Calculated properties

r2SCAN+rVV10 gives GeS4 [P21] a formation energy of -0.2 eV per atom.

r2SCAN meta-GGA gives CuTiTaO5 [P21/c] a formation energy of -2.6 eV per atom.

r2SCAN+rVV10 predicts that ZnGa2SiS6 [P2] (no spin) has a formation energy of -0.8 eV per atom.

r2SCAN+rVV10 gives CuHgPCl [P21/c] a formation energy of -0.3 eV per atom.

r2SCAN meta-GGA predicts that MgCoS2 [I-42d] has a formation energy of -1.0 eV per atom.

r2SCAN+U+rVV10 predicts that FeSb3O6 [P21/c] has a formation energy of -1.5 eV per atom.

r2SCAN+U+rVV10 gives CrNbO5 [P1] a formation energy of -2.3 eV per atom.

r2SCAN+rVV10 predicts that RuNbO5 [P4/nmm] has a formation energy of -1.7 eV per atom.

r2SCAN+rVV10 gives HfO(NO3)2 [P-1] a formation energy of -1.3 eV per atom.

r2SCAN meta-GGA gives AuInTe2 [I-42m] a formation energy of -0.3 eV per atom.

r2SCAN+U predicts that Zn6Fe23O40 [Cm] has a formation energy of -1.7 eV per atom.

r2SCAN meta-GGA gives ZnInHfN3 [P3m1] a formation energy of -0.8 eV per atom.